{"compound": "K2NaCrF6", "space_group": "Fm-3m", "system": "(110) surface, 11.7 Å film", "method": "PBEsol+DMFT", "long-time d-shell moment in the paramagnet (maximum over sites) [μ_B]": 2.924, "maximum equal-time d-shell moment [μ_B]": 3.008}
{"compound": "infinite-layer SrCuO2", "system": "Ir_Sr defect, 1 of 8 replaced", "method": "MS-B86bl", "remark": "doubtful: it includes the strain energy of another functional's geometry", "energy of substitution [eV]": 7.74}
{"compound": "Ca2RhF8", "space_group": "C2/m", "system": "(001) surface, 12.7 Å film", "method": "r2SCAN", "highest spin moment of any atom [μ_B]": 0.639}
{"compound": "RbNaTlBi", "space_group": "R3m", "method": "rev-vdW-DF2", "remark": "doubtful: it includes the strain energy of another functional's geometry", "formation energy [eV atom⁻¹]": -0.29}
{"compound": "La2MnAu3Ge4", "space_group": "P-4m2, tetragonal", "method": "PBEsol+DMFT", "long-time d-shell moment in the paramagnet (maximum over sites) [μ_B]": 3.570, "maximum equal-time d-shell moment [μ_B]": 3.707}
{"compound": "Ca4AgCuN2(110) surface", "space_group": "Amm2, orthorhombic", "system": "film thickness 7.1 Å", "method": "PBEsol", "γ_surf [J m-2]": 1.15}
{"compound": "MgY2Cu2", "space_group": "P4/mbm, tetragonal", "system": "Y_i[0] defect, 30-atom host supercell, chemical potentials taken from the elemental phases", "method": "MS1", "remark": "doubtful: it includes the strain energy of another functional's geometry", "ΔE_f [eV]": 2.13}
{"compound": "ZnAl3(110) surface", "space_group": "P4/mmm, tetragonal", "system": "film thickness 10.0 Å", "method": "r2SCAN", "vacuum work function [eV]": 4.43}